Computed values

1. GaSb (F-43m) at 6.25% Ge occupancy of the Ga site (1.1×10²¹ Ge atoms per cm³), periodically arranged neutral impurities, cell dimensions from r2SCAN+rVV10 for the undoped crystal, no spin-orbit interaction: TASK on r2SCAN geometries (remark: not checked against measurements) number of free electrons per dopant 1
2. AlP:Te (F-43m, N_Te = 3.8×10²⁰ cm⁻³, 1.56% of P sites), periodic neutral impurities, r2SCAN lattice of the undoped host, spin-orbit coupling neglected: r2SCAN (remark: not checked against measurements) number of free electrons per dopant 1
3. wurtzite CdSe, space group P6₃mc (No. 186), doped with I at 1.39% of the Se sites (2.4×10^20 cm^-3), periodically arranged neutral impurities, cell dimensions from r2SCAN+rVV10 for the undoped crystal, no spin-orbit interaction: LAK on r2SCAN geometries (remark: not checked against measurements) number of free electrons per dopant 1
4. rhombohedral (R3m) InGaZnO4 in which 6.25% of the Ga is replaced by W ([W] = 7.7×10²⁰ cm⁻³), Ga and Zn separated into different layers, periodic neutral dopants, undoped r2SCAN lattice parameters, site sym. 3m, w/o SOC: LAK on r2SCAN geometries (remark: not checked against measurements; another form is close in energy, and other methods may prefer it; one dopant per cell can't show mixed charge states) number of free electrons per dopant 1
5. BP:Se (F-43m, N_Se = 6.7×10²⁰ cm⁻³, 1.56% of P sites), periodic neutral impurities, r2SCAN lattice of the undoped host, spin-orbit coupling neglected: TASK on r2SCAN geometries (remark: not checked against measurements) number of free electrons per dopant 1
6. wurtzite CdSe, space group P6₃mc (No. 186), doped with Al at 2.78% of the Cd sites (4.9×10^20 cm^-3), periodically arranged neutral impurities, cell dimensions from r2SCAN+rVV10 for the undoped crystal, no spin-orbit interaction: r2SCAN (remark: not checked against measurements) number of free electrons per dopant 1
7. Zr-doped α-Ga2O3 (R-3c) with 6.25% of the Ga sites substituted (2.6×10²¹ cm⁻³), periodic neutral impurities, r2SCAN lattice of the undoped host, spin-orbit coupling neglected: r2SCAN (remark: not checked against measurements; one dopant per cell can't show mixed charge states) number of free electrons per dopant 1
8. ZnSe (F-43m) at 6.25% Al occupancy of the Zn site (1.4×10²¹ Al atoms per cm³), periodic neutral impurities, r2SCAN lattice of the undoped host, spin-orbit coupling neglected: LAK on r2SCAN geometries (remark: not checked against measurements) number of free electrons per dopant 1
9. substitutionally doped 2H-WSe2 (P63/mmc, Cl on Se, site fraction 6.25%, N_Cl = 2.0×10²¹ cm⁻³), layered crystal in bulk form, neutral dopant superlattice, r2SCAN+rVV10 cell parameters of the undoped host, SOC excluded: r2SCAN on r2SCAN+rVV10 geometries (remark: not checked against measurements) number of free electrons per dopant 1
10. rhombohedral (R3m) InGaZnO4 in which 4% of the Zn is replaced by Sb ([Sb] = 4.9×10²⁰ cm⁻³), gallium and zinc occupying different crystal layers, neutral dopant superlattice, r2SCAN cell parameters of the undoped host, site symmetry m (Cs), SOC excluded: r2SCAN (remark: not checked against measurements; one dopant per cell can't show mixed charge states) number of free electrons per dopant 1
11. Re-doped In2O3 (Ia-3, 9.5×10²⁰ cm⁻³, 3.12% of In sites substituted), ordered array of neutral impurities, 6 nearest-neighbor O, pure host's r2SCAN lattice, local symmetry -3, spin-orbit coupling neglected: LAK on r2SCAN geometries (remark: not checked against measurements; one dopant per cell can't show mixed charge states) number of free electrons per dopant 1
12. ZnO:Ge (P6₃mc) with [Ge] = 8.8×10²⁰ cm⁻³ (2.08% of Zn sites), ordered neutral dopants, r2SCAN lattice parameters of the pristine host, site symmetry 3m, spin-orbit coupling neglected: LAK on r2SCAN geometries (remark: not checked against measurements) number of free electrons per dopant 2
13. InN (P63mc) with S on 6.25% of the N sites (2.0×10²¹ cm⁻³), periodic array of neutral dopants, at the undoped r2SCAN lattice, no spin-orbit coupling: TASK on r2SCAN geometries (remark: not checked against measurements) number of free electrons per dopant 1
14. MgZnO2 (Pmc2₁) with F replacing 1.56% of the O atoms, a dopant density of 6.6×10²⁰ cm⁻³, ordered alloy, periodic array of neutral dopants, site beside 2 Mg and 2 Zn, at the undoped r2SCAN lattice, site symmetry m, no spin-orbit coupling: r2SCAN (remark: not checked against measurements; another form is close in energy, and other methods may prefer it) number of free electrons per dopant 1
15. 2H-MoTe2 (P63/mmc) with Br on 1.56% of the Te sites (4.1×10²⁰ cm⁻³), bulk layered crystal, periodic array of neutral dopants, at the undoped r2SCAN+rVV10 lattice, site symmetry 3m, no spin-orbit coupling: TASK on r2SCAN+rVV10 geometries (remark: not checked against measurements; another form is close in energy, and other methods may prefer it) number of free electrons per dopant 1
16. Bi-substituted 4H-SiC (P63mc, dopant concentration 7.6×10²⁰ cm⁻³, 1.56% of C positions), neutral dopant in a periodic supercell, hexagonal site with 4 Si neighbors, undoped r2SCAN lattice parameters, 3m site symmetry, without SOC: HSE06 on r2SCAN geometries (remark: not checked against measurements; another form is close in energy, and other methods may prefer it; one dopant per cell can't show mixed charge states) number of free electrons per dopant 1